DFT results

With DFT (PBEsol), we obtain for monoclinic TiZr₃O₈ (P2/m, monoclinic) (on the lattice of TiRu3O8) a mean distance to the nearest neighbour of 1.961 Å and a mean distance from the Zr site to its 6 nearest neighbours of 2.022 Å.
Calculations on monoclinic VFeP₂S₆ (C2, monoclinic) (+2% biaxial strain in the (001) plane, other dimensions held) with rVV10 yield a mean distance to the nearest neighbour of 2.156 Å, a shortest distance from S to its first shell of neighbours of 2.059 Å and a longest distance from S to its first shell of neighbours of 2.096 Å.
Calculations on a two-dimensional (2D) nanosheet of GeP (-1% biaxial strain in its plane) with DFT (r2SCAN) yield a mean distance to the nearest neighbour of 2.330 Å, a height between the outermost atoms of 4.932 Å, a shortest distance from P to its first shell of neighbours of 2.326 Å and a longest distance from P to its first shell of neighbours of 2.362 Å.
Calculations on orthorhombic Zr₂WGe₆ (C222, orthorhombic) (+4.5% shear strain between [100] and [010]) with DFT (PBEsol) yield a mean distance to the nearest neighbour of 2.667 Å, a shortest distance from Ge to its first shell of neighbours of 2.645 Å and a longest distance from Ge to its first shell of neighbours of 2.998 Å.
Calculations on trigonal HfNbN₂ (P3m1, trigonal) (on the lattice of TaNbN2) with DFT (PBE) yield a mean distance to the nearest neighbour of 2.019 Å and a mean distance from the Hf site to its 4 nearest neighbours of 2.081 Å.
Calculations on monoclinic Cu₆SeS₅ (Cm, monoclinic) (-2.4% biaxial strain in the (010) plane, other dimensions held) with DFT (r2SCAN) yield a mean distance to the nearest neighbour of 2.189 Å, a shortest distance from Se to its first shell of neighbours of 2.219 Å and a longest distance from Se to its first shell of neighbours of 2.336 Å.
Calculations on orthorhombic Cd₈SSeTe₆ (Pmm2, orthorhombic) (+1% biaxial strain in the (100) plane, other dimensions held) with DFT (PBE) yield a mean distance to the nearest neighbour of 2.762 Å, a shortest distance from Se to its first shell of neighbours of 2.718 Å and a longest distance from Se to its first shell of neighbours of 2.731 Å.
With DFT (PBE), we obtain for orthorhombic Ti₂N₂O (Cmc2₁, orthorhombic) (on the lattice of Ge2N2O) (remark: doubtful) a mean distance to the nearest neighbour of 1.841 Å.
Calculations on orthorhombic Sc₂InGa₂N₅ (Immm, orthorhombic) (on the lattice of Sc2InAl2N5) with DFT (r2SCAN) yield a mean distance to the nearest neighbour of 2.139 Å and a mean distance from the Ga site to its 6 nearest neighbours of 2.179 Å.
Calculations on KScF4 (I-4m2) (on the lattice of KGaF4) with DFT (PBE) yield a mean distance to the nearest neighbour of 2.058 Å and a mean distance from the Sc site to its 4 nearest neighbours of 1.918 Å.
Calculations on orthorhombic SrPb (Cmcm, orthorhombic) (+2% uniaxial strain along [100], other dimensions held) with DFT (PBEsol) yield a mean distance to the nearest neighbour of 3.265 Å, a shortest distance from Sr to its first shell of neighbours of 3.436 Å and a longest distance from Sr to its first shell of neighbours of 3.988 Å.
Calculations on a two-dimensional (2D) nanosheet of In₃Al₂GaSe₆ (+1.5% biaxial strain in its plane) with DFT (PBEsol) yield a mean distance to the nearest neighbour of 2.557 Å, a height between the outermost atoms of 5.064 Å, a shortest distance from Ga to its first shell of neighbours of 2.549 Å and a longest distance from Ga to its first shell of neighbours of 2.627 Å.
Calculations on tetragonal Ti₄Cu₅Ni (P4/mmm, tetragonal) (on the lattice of Ti4Co5Ni) with DFT (PBE) yield a mean distance to the nearest neighbour of 2.534 Å and a mean distance from the Cu site to its first shell of neighbours of 2.694 Å.
Calculations on a two-dimensional (2D) nanosheet of GeBi₂S₄ (on the lattice of GeBi2Se4) with DFT (r2SCAN) yield a mean distance to the nearest neighbour of 2.725 Å, a height between the outermost atoms of 9.864 Å and a mean distance from the S site to its first shell of neighbours of 2.889 Å.
With DFT (PBEsol), we obtain for monoclinic CuGaW₂O₈ (P2, monoclinic) (+1.5% biaxial strain in the (100) plane, other dimensions held) a mean distance to the nearest neighbour of 1.900 Å, a shortest distance from Cu to its first shell of neighbours of 2.079 Å and a longest distance from Cu to its first shell of neighbours of 2.222 Å.
Calculations on tetragonal Ti₂CoCu (P4/mmm, tetragonal) (+2% biaxial strain in the (100) plane, other dimensions held) with DFT (PBE) yield a mean distance to the nearest neighbour of 2.637 Å, a shortest distance from Ti to its first shell of neighbours of 2.613 Å and a longest distance from Ti to its first shell of neighbours of 3.369 Å.
With DFT (PBEsol), we obtain for monoclinic Hf₃Mo₃CN₅ (P2/m, monoclinic) (on the lattice of Hf3Zr3CN5) a mean distance to the nearest neighbour of 2.179 Å and a mean distance from the Mo site to its 6 nearest neighbours of 2.288 Å.
Calculations on rhombohedral BiNbO₂ (R3̄m, rhombohedral) (on the lattice of ScNbO2) with DFT (PBEsol) yield a mean distance to the nearest neighbour of 2.117 Å and a mean distance from the Bi site to its 6 nearest neighbours of 2.431 Å.
With DFT (PBE), we obtain for c-BN (+2% biaxial strain in the (001) plane, other dimensions held) a mean distance to the nearest neighbour of 1.590 Å, a shortest distance from N to its first shell of neighbours of 1.590 Å and a longest distance from N to its first shell of neighbours of 1.590 Å.
With DFT (PBE), we obtain for monoclinic InGaAsSb (Pm, monoclinic) (+3% shear strain between [100] and [010]) a mean distance to the nearest neighbour of 2.613 Å, a shortest distance from In to its first shell of neighbours of 2.655 Å and a longest distance from In to its first shell of neighbours of 2.827 Å.
With DFT (PBEsol), we obtain for a two-dimensional (2D) nanosheet of Ti₄SeS₇ a mean distance to the nearest neighbour of 2.409 Å, a height between the outermost atoms of 3.052 Å, a lattice constant a of 6.721 Å and a mean distance from the Ti site to its 6 nearest neighbours of 2.421 Å.
With DFT (PBEsol), we obtain for a two-dimensional (2D) nanosheet of CuCrO₄ a mean distance to the nearest neighbour of 1.820 Å, a height between the outermost atoms of 2.330 Å, a lattice constant a of 2.711 Å, a lattice constant b of 5.950 Å and a mean distance from the Cu site to its 6 nearest neighbours of 2.126 Å.
Calculations on InGaN2 (P3m1) (+1.5% biaxial strain in the (10-10) plane, other dimensions held) with DFT (PBE) yield a mean distance to the nearest neighbour of 2.035 Å, a shortest distance from Ga to its first shell of neighbours of 1.968 Å and a longest distance from Ga to its first shell of neighbours of 2.076 Å.
Calculations on MgZnO2 (Pmc21) (+4.5% shear strain between [001] and [100]) with DFT (PBEsol) yield a mean distance to the nearest neighbour of 1.966 Å, a shortest distance from O to its first shell of neighbours of 1.959 Å and a longest distance from O to its first shell of neighbours of 1.988 Å.
With DFT (r2SCAN), we obtain for a two-dimensional (2D) nanosheet of SnGeS₂Se₂ (+2% uniaxial strain along a shortest lattice vector, other dimensions held) a mean distance to the nearest neighbour of 2.526 Å, a height between the outermost atoms of 3.139 Å, a shortest distance from Ge to its first shell of neighbours of 2.506 Å and a longest distance from Ge to its first shell of neighbours of 2.540 Å.
With DFT (PBE), we obtain for cubic FeCo (Pm3̄m, cubic) (on the lattice of FePd) a mean distance to the nearest neighbour of 2.640 Å and a mean distance from the Co site to its 8 nearest neighbours of 2.640 Å.
Calculations on MgY2NiAg (Cmmm) (+4.5% biaxial strain in the (100) plane, other dimensions held) with DFT (PBEsol) yield a mean distance to the nearest neighbour of 2.833 Å, a shortest distance from Ni to its first shell of neighbours of 2.524 Å and a longest distance from Ni to its first shell of neighbours of 3.234 Å.
With DFT (r2SCAN), we obtain for Re3B (Cmcm) (-1.5% biaxial strain in the (001) plane, other dimensions held) a mean distance to the nearest neighbour of 2.204 Å, a shortest distance from B to its first shell of neighbours of 2.190 Å and a longest distance from B to its first shell of neighbours of 2.217 Å.
Calculations on hexagonal TaW₂N₃ (P6̄m2, hexagonal) (+2% biaxial strain in the (0001) plane, other dimensions held) with DFT (PBE) yield a mean distance to the nearest neighbour of 2.232 Å, a shortest distance from Ta to its first shell of neighbours of 2.252 Å and a longest distance from Ta to its first shell of neighbours of 2.252 Å.
With DFT (LDA), we obtain for monoclinic Mg₂TiSn₃O₁₀ (Cm, monoclinic) (+2.25% biaxial strain in the (001) plane, other dimensions held) a mean distance to the nearest neighbour of 1.995 Å, a shortest distance from O to its first shell of neighbours of 1.850 Å and a longest distance from O to its first shell of neighbours of 2.247 Å.
With DFT (PBEsol), we obtain for cubic CsBr (Fm3̄m, cubic) (on the lattice of CsCl) a mean distance to the nearest neighbour of 3.451 Å and a mean distance from the Br site to its 6 nearest neighbours of 3.451 Å.
With DFT (PBE), we obtain for rhombohedral Ga₂PSb (R3m, rhombohedral) (-3.6% biaxial strain in the (11-20) plane, other dimensions held) a mean distance to the nearest neighbour of 2.419 Å, a shortest distance from Ga to its first shell of neighbours of 2.318 Å and a longest distance from Ga to its first shell of neighbours of 2.606 Å.